Calculated properties

Sn2PtSe6 (P-31m) by LDA → electron effective mass 0.33 electron masses